crystal	functional	remark	result
amorphous Al59Si24Li17 oxide	r2SCAN with HSE06's shift	a learned potential made the glass	computed Tauc optical gap 5.86 eV; refractive index n at λ = 633 nm 1.606
amorphous Si38Ca35B27 oxynitride with 19% N	r2SCAN with HSE06's shift	a learned potential made the glass	computed Tauc optical gap 5.66 eV; refractive index n at λ = 633 nm 1.687
amorphous zirconium lutetium yttrium aluminum oxynitride (Lu/(Zr+Lu+Y+Al) = 0.18, Y/(Zr+Lu+Y+Al) = 0.11, Al/(Zr+Lu+Y+Al) = 0.07, N/(N+O) = 0.32)	r2SCAN with HSE06's shift	a learned potential made the glass	computed Tauc optical gap 3.34 eV; refractive index n at λ = 633 nm 2.350
amorphous Si₀.₀₉Te₀.₇₇Se₀.₁₄	r2SCAN with HSE06's shift	a learned potential made the glass; this method failed a lab check: Tauc gap, between like materials	computed Tauc optical gap 0.613 eV
amorphous Hf₀.₈₂Si₀.₁₈O₂	r2SCAN with HSE06's shift	a learned potential made the glass	computed Tauc optical gap 5.68 eV; refractive index n at λ = 633 nm 1.996
amorphous Hf₀.₅₈Si₀.₂₂Zr₀.₂O₂	r2SCAN with HSE06's shift	a learned potential made the glass	computed Tauc optical gap 5.45 eV; refractive index n at λ = 633 nm 1.992
amorphous Ga₀.₂₈As₀.₃₆S₀.₃₆	r2SCAN with HSE06's shift	a learned potential made the glass; this method failed a lab check: Tauc gap, between like materials	computed Tauc optical gap 1.42 eV
amorphous hafnium silicon lanthanum oxynitride (Si/(Hf+Si+La) = 0.32, La/(Hf+Si+La) = 0.16, N/(N+O) = 0.2)	r2SCAN with HSE06's shift	a learned potential made the glass	computed Tauc optical gap 4.36 eV; refractive index n at λ = 633 nm 2.025
amorphous hafnium lanthanum aluminum oxynitride (La/(Hf+La+Al) = 0.17, Al/(Hf+La+Al) = 0.12, N/(N+O) = 0.4)	r2SCAN with HSE06's shift	a learned potential made the glass	computed Tauc optical gap 3.66 eV; refractive index n at λ = 633 nm 2.318
amorphous Sb21Ge16Se40S23	r2SCAN with HSE06's shift	a learned potential made the glass; this method failed a lab check: Tauc gap, between like materials	computed Tauc optical gap 1.84 eV
amorphous Hf93Y7 oxide	r2SCAN with HSE06's shift	a learned potential made the glass	computed Tauc optical gap 5.49 eV; refractive index n at λ = 633 nm 2.095
amorphous Al₀.₅Si₀.₃Y₀.₂O₁.₆₅	r2SCAN with HSE06's shift	a learned potential made the glass	computed Tauc optical gap 6.25 eV; refractive index n at λ = 633 nm 1.660
amorphous Al55Ta34Si11 oxide	r2SCAN with HSE06's shift	a learned potential made the glass	computed Tauc optical gap 5.04 eV; refractive index n at λ = 633 nm 1.810
amorphous silicon aluminum zirconium boron oxynitride (Al/(Si+Al+Zr+B) = 0.26, Zr/(Si+Al+Zr+B) = 0.11, B/(Si+Al+Zr+B) = 0.06, N/(N+O) = 0.45)	r2SCAN with HSE06's shift	a learned potential made the glass	computed Tauc optical gap 4.08 eV; refractive index n at λ = 633 nm 1.852
amorphous Al73La19Si8 oxynitride with 50% N	r2SCAN with HSE06's shift	a learned potential made the glass	computed Tauc optical gap 4.22 eV; refractive index n at λ = 633 nm 2.003
amorphous Hf₀.₃₁Nb₀.₂₅W₀.₂₃Zr₀.₂₁O₂.₃₅₅	r2SCAN with HSE06's shift	a learned potential made the glass	computed Tauc optical gap 4.10 eV; refractive index n at λ = 633 nm 2.060
amorphous La60Hf40 oxide	r2SCAN with HSE06's shift	a learned potential made the glass	computed Tauc optical gap 5.23 eV; refractive index n at λ = 633 nm 2.056
amorphous In85W15 oxide	r2SCAN with HSE06's shift	a learned potential made the glass	computed Tauc optical gap 3.03 eV; refractive index n at λ = 633 nm 2.119
amorphous Ta₀.₇₄Hf₀.₂₆O₂.₃₇	r2SCAN with HSE06's shift	a learned potential made the glass	computed Tauc optical gap 4.65 eV; refractive index n at λ = 633 nm 2.113
amorphous Al64Si21Ti15 oxide	r2SCAN with HSE06's shift	a learned potential made the glass	computed Tauc optical gap 4.59 eV; refractive index n at λ = 633 nm 1.739
amorphous In₀.₁₃Si₀.₂₂Te₀.₄₂Se₀.₂₃	r2SCAN with HSE06's shift	a learned potential made the glass; this method failed a lab check: Tauc gap, between like materials	computed Tauc optical gap 1.35 eV
amorphous zirconium aluminum oxynitride (Al/(Zr+Al) = 0.13, N/(N+O) = 0.14)	r2SCAN with HSE06's shift	a learned potential made the glass	computed Tauc optical gap 3.91 eV; refractive index n at λ = 633 nm 2.288
amorphous Ge₀.₂As₀.₄₅Se₀.₃₅	r2SCAN with HSE06's shift	a learned potential made the glass; this method failed a lab check: Tauc gap, between like materials	computed Tauc optical gap 1.11 eV
amorphous Al91Mg9 oxynitride with 16% N	r2SCAN with HSE06's shift	a learned potential made the glass	computed Tauc optical gap 4.57 eV; refractive index n at λ = 633 nm 1.732
amorphous La67Mg23Hf10 oxide	r2SCAN with HSE06's shift	a learned potential made the glass	computed Tauc optical gap 5.05 eV; refractive index n at λ = 633 nm 2.034
amorphous Ti₀.₅₁La₀.₂₇Nb₀.₂₂O₁.₉₇₅	r2SCAN with HSE06's shift	a learned potential made the glass	computed Tauc optical gap 4.29 eV; refractive index n at λ = 633 nm 2.230
amorphous Ge18Sb15Te51Se16	r2SCAN with HSE06's shift	a learned potential made the glass; this method failed a lab check: Tauc gap, between like materials	computed Tauc optical gap 0.776 eV
amorphous Hf₀.₅₁Ti₀.₃₂Sr₀.₁₇O₁.₈₃	r2SCAN with HSE06's shift	a learned potential made the glass	computed Tauc optical gap 4.41 eV; refractive index n at λ = 633 nm 2.094
amorphous Sn₀.₇₆Zr₀.₂₄O₂	r2SCAN with HSE06's shift	a learned potential made the glass	computed Tauc optical gap 2.93 eV; refractive index n at λ = 633 nm 2.091
amorphous 40.9Al2O3·48.5HfO2·10.6Ta2O5	r2SCAN with HSE06's shift	a learned potential made the glass	computed Tauc optical gap 5.12 eV; refractive index n at λ = 633 nm 1.905
amorphous hafnium zirconium lanthanum oxynitride (Zr/(Hf+Zr+La) = 0.36, La/(Hf+Zr+La) = 0.25, N/(N+O) = 0.06)	r2SCAN with HSE06's shift	a learned potential made the glass	computed Tauc optical gap 4.27 eV; refractive index n at λ = 633 nm 2.138
amorphous Ge₀.₂₂As₀.₂₇Te₀.₃₆Se₀.₁₅	r2SCAN with HSE06's shift	a learned potential made the glass; this method failed a lab check: Tauc gap, between like materials	computed Tauc optical gap 0.789 eV